DFT results

Cu4GaGe [Cmcm] was studied in DFT (r2SCAN), where its formation energy from the elements equals 0.00 eV atom⁻¹.

delafossite YbAgO2 was studied in hybrid DFT (HSE06), where its computed band-gap energy equals 3.63 eV.

CsSr2PaO5 [Immm] was studied in DFT (r2SCAN), where its energy separation between the two highest valence bands equals 0.00 eV.

Hf6CoAs2 [P-62m] was studied in DFT (r2SCAN), where its plasma frequency equals 3.54 eV, its v_F,rms equals 4.09 ×10⁵ m/s, its electrical resistivity times electron MFP equals 16.2 ×10⁻¹⁶ Ω m², its ħω_p,min equals 1.98 eV, its max. plasma freq. equals 5.45 eV and its resistivity–mean free path product along the best axis equals 6.97 ×10⁻¹⁶ Ω m².